Simulation summary

Crystal	Space group	System	Theory	Remark	Result
amorphous indium gallium zinc oxide with an atomic ratio of In:Ga:Zn = 3:1:1	-	O atom (bonded to 1 In, 1 Ga and 2 Zn at 1.95 to 2.13 Å), defect-free, quenched sample 2	r²SCAN	such values missed their lab check; a learned potential made the glass	¹⁷O QCC (C_Q) 3.20 MHz; EFG tensor asymmetry 0.88
gaseous AsF2Cl	-	name: chlorodifluoroarsine	ωB97M-V without VV10//ωB97X-D3(BJ)	not checked against measurements	orientationally averaged static electronic polarizability 6.62 Å³
step from cyclo[CCHCH(O)CHCHCH]* and O* (initial state) to cyclo[CCCH(O)CHCHCH]* and OH* (final state) on the Mo(321) facet	-	-	harmonic transition-state theory on rev-vdW-DF2	this method missed its lab check on barriers	lg(kf/s⁻¹) at 200 °C, site-normalised, unit coverages 1.9; lg(kf/s⁻¹) at 300 °C, site-normalised, unit coverages 3.9; lg(kf/s⁻¹) at 400 °C, site-normalised, unit coverages 5.3; log10 of the reverse rate constant in s⁻¹ at 300 °C, per site at unit coverages 2.3
non-crystalline Si₃N₄ with 4.3 surface NH₂ and 4.3 surface NH per square nanometer	-	tricarbonyl(trimethylenemethane)ruthenium adsorbed on a full inhibitor layer of methanesulfonic acid (bound by MeSO3H + NH2* → CH3SO3* + NH3; 3.4 per nm²), 1.16 nm² cell	transition-state theory on optB88-vdW//r2SCAN+rVV10	not checked against measurements; one patch of a glass that a learned potential made; the slab has a lower form; with estimated vibrations	Arrhenius activation energy for molecular desorption (250 °C) 0.70 eV; lg(k_des/s⁻¹), molecular desorption, T = 150 °C 9.2; lg(k_des/s⁻¹), molecular desorption, T = 250 °C 10.9; lg(k_des/s⁻¹), molecular desorption, T = 350 °C 11.9
cleavage of the Si–H bond in the Si(GeH₃)(SiH₃)₂–H cluster model of SiGe by HF₂⁻ in aqueous solution	-	3 further explicit waters, etchant at 1 mol/L, direct path with no adduct	PBE0-D3(BJ)/SMD//B3LYP-D4	this method missed its lab check; the change with temperature is unreliable	lg(k/s⁻¹) per bond from Eyring theory at 80 °C and c(etchant) = 1 mol/L -1.6
one Mo atom on free-standing pristine monolayer 1H-MoS2, at 4% biaxial tension	-	where it lands, in a periodic sheet of 81 atoms	r2SCAN+rVV10	the spin state depends on the k-mesh	HOMO energy relative to the vacuum level on the atom's side -4.73 eV; LUMO level, with the atom-side vacuum level as zero -4.59 eV
the gas-phase silylation AlH(CH3)2 + SiH2Cl2 → Al(SiHCl2)(CH3)2 + H2	-	-	transition-state theory with Eckart tunneling on PBE0-D3(BJ)//ωB97X-D3(BJ)	not checked against measurements	log10 k_HPL at 100 °C (k in cm³/molecule/s) -25.0; log10 k_HPL at 200 °C (k in cm³/molecule/s) -22.9; log10 k_HPL at 300 °C (k in cm³/molecule/s) -21.4; log10 k_HPL at 400 °C (k in cm³/molecule/s) -20.4
one Mo atom on defect-free freestanding single-layer 1H-WSe₂	-	-	rev-vdW-DF2 on r2SCAN+rVV10 geometries	the same calculation in r2SCAN+rVV10 missed its lab check	transition-state energy for penetration relative to the free atom -0.54 eV
As grain-boundary diffusion in fcc Cu along the Σ5 (210)[001] symmetric tilt boundary	-	-	r²SCAN	this method missed its lab check	activation energy for migration of the As–vacancy pair on Cu sites along [001] 0.56 eV; Em of the As interstitial/interstitialcy along [001] 0.65 eV; Em of the As interstitial/interstitialcy along [1-20] 1.00 eV
a Si dangling bond (backed by three N) with added OH near the interface of Si3N4 on the polar faces of GaN	-	1.0 Å into the amorphous Si3N4 from interface 2, the N face, (000-1), of GaN against Si3N4	r²SCAN	one site in one model; the site was built around H, so may be tight; a lower structure may be missing; not checked against measurements	passivation reaction energy (negative if exothermic) exchanging atoms with O2 molecules and H2 molecules (Fermi level at mid-gap of GaN) -4.02 eV; passivation reaction energy (negative if exothermic) from H2O, releasing 1/2 H2 (Fermi level at mid-gap of GaN) -1.54 eV
pristine Cu₂O(111)	-	ordered monolayer of the alcohol C12H26O (R-OH → RO* + H*, R = dodecyl, H* on a surface anion), 3.23 molecules per nm², 1 per cell	rev-vdW-DF2	a non-stoichiometric surface may be more stable; protons moved, so the layer isn't quite the equation's product; includes a rearrangement of the surface	number of gauche defects in the tails 0 per cell; mean count of surface attachment bonds 1 per molecule; bond distance between the adsorbate O and the surface Cu 1.95 Å
exchange reaction Rh(CH₂CHCH₂)₃(g) + AlH₃(g) → RhH(CH₂CHCH₂)₂(g) + AlH₂(CH₂CHCH₂)(g)	-	-	transition-state theory with Eckart tunneling on ωB97M-V//ωB97X-D3(BJ)	not checked against measurements; one step's saddle wasn't found in DFT; overstated, as the saddle lies below the reactants; the pair may be trapped as a complex	log10(k∞/k_coll) at 100 °C -3.9; log10(k∞/k_coll) at 200 °C -4.1; log10(k∞/k_coll) at 300 °C -4.2; log10(k∞/k_coll) at 400 °C -4.3
RuF₄ adspecies on the Al termination of RuAl(100)	-	-	optB88-vdW//rev-vdW-DF2	the same calculation in rev-vdW-DF2 missed its lab check	surface binding energy of the adsorbate, Eb (negative if bound) -8.62 eV; ΔEf (vs. Ru(s), HF(g), H₂(g)) -4.90 eV
bare α-quartz SiO2(0001), closed by siloxane bridges	-	gain peak (mostly the rock of CH3 bonded to N; the 2nd highest in wavenumber of 3 such) in the infrared difference spectrum (after less before, reacting groups only, field normal to the surface, 20 cm-1 line width) of the step Hf(NEtMe)4 → Hf(NEtMe)3* + NEtMe*, 1.4 nm² cell	r2SCAN+rVV10	not checked against measurements; the product may have lower forms	increase in IIR per cell, reported as one line of the same peak amplitude 4.9 km/mol
dissociation of CH₂NH* into CHNH* and H* on Si-terminated hexagonal MoSi₂(10-11)	-	-	harmonic transition-state theory on RPBE//rev-vdW-DF2	-	log10 k_fwd (s⁻¹) at 200 °C 3.0; log10 k_fwd (s⁻¹) at 300 °C 4.7; log10 k_fwd (s⁻¹) at 400 °C 6.0; log10 of the reverse rate constant in s⁻¹ at 300 °C, per site at unit coverages 4.7; log10 of the reactive sticking coefficient at 300 °C -2.5
hexagonal zirconium	No. 194	Si diffusion by exchange with a vacancy, on Zr's site, paired with a vacancy of Zr	r²SCAN	not checked against measurements	migration barrier within the (001) plane 1.26 eV; upper limit on the migration energy for diffusion in all three dimensions 1.37 eV; E_saddle,max (solute hops) − E_min (solute–vacancy pair) 1.26 eV; impurity–vacancy binding energy (positive if attractive) 0.17 eV
Si dangling bond bonded to two C atoms and one N atom near the interface between nitrided SiO₂ and 4H-SiC(11-20)	-	0.6 Å into the 4H-SiC from interface 2, total charge 0, reaction: Si-H → H in one of that atom's back bonds	r2SCAN + transition-state theory with a kT/h prefactor	one path at one site in one model; the same calculation in HSE06 missed its lab check	log10 of the forward rate constant (s⁻¹) from the ZPE-corrected barrier at 125 °C -25.3; log10 of the forward rate constant (s⁻¹) from the ZPE-corrected barrier at 400 °C -9.4; zero-point-corrected log10 of the reverse reaction rate in s⁻¹ at 125 °C 9.2; zero-point-corrected log10 of the reverse reaction rate in s⁻¹ at 400 °C 10.9
vacancy-compensated Al-doped Pca2₁ HfO₂, Al on 6.25% of cation sites and vacancies on 1.56% of O sites	-	(111) film at -1% biaxial strain, one quasi-random Hf30Al2O63 cell, uniform polarization reversal with the polar and spacer layers swapping roles	r²SCAN	not checked against measurements; another path to the same state is lower	switching barrier Eb 40.0 meV per formula unit
zinc-blende indium(III) phosphide	No. 216	Ir substituting for In (Ir_In), net spin 0 μB at charge +2 and 1 μB at charge +1	r2SCAN + one-dimensional multiphonon theory with HSE06 coupling	from an extrapolated curve; other routes probably dominate; such values missed their lab check badly, and real capture can be far faster	σn(T = 300 K) for direct multiphonon capture of an electron at a defect of charge +2 6.5e-24 cm²
CH3C(CH)CH3 adsorbed on Ru(10-11)	-	-	rev-vdW-DF2	this method missed its lab check	E_form using CH₄ gas and H₂ gas as references 1.98 eV
amorphous InGaZnO4	-	O atom (neighbours Ga at 1.91 Å (which has 4 O), Zn at 1.93 Å (4 O), Zn at 2.13 Å (4 O), In at 2.18 Å (3 O); 2.52 Å from the defect) at an O vacancy (charge 0; the missing O was bonded to 3 In and 1 Zn; nearest metals In at 1.3 Å, In at 2.1 Å, Zn at 2.2 Å, In at 2.9 Å and Ga at 3.0 Å), 1 eV broadening, energy scale calibrated to ZnO's measured peak	r2SCAN with half a core hole	not checked against measurements; a learned potential made the glass	O K-edge XAS cross section at the maximum of the sole peak 1.21 Mb
hexagonal intermetallic CaHgPb	No. 194	r2SCAN structure	HSE	-	Fermi velocity averaged over the Fermi surface 8.89 ×10⁵ m/s
fluorite-type nickel disilicide	-	Ni-on-Si antisite defect (Ni_Si)	r²SCAN	not checked against measurements	Ω_rel -7.5 Å³; formation energy sensitivity to equibiaxial tensile strain in the (001) plane, ∂E_form/∂ε 47 meV/%; dE_f/dε (uniaxial stress ∥ [100], tensile ε > 0) 14 meV/%
Ta(NtBu)(NEt2)3 adsorbed on bare C54-TiSi2(001)	-	coverage 0.64 per nm², intact	r2SCAN+rVV10	not checked against measurements; partly dissociated, with a bond stretched by over 18%; the thin slab distorts; the surface is metastable, as it has a lower form; at best metastable, as a reacted form is lower in r2SCAN+rVV10; a bond of the surface opens	adsorption energy, negative when adsorption is favourable -2.60 eV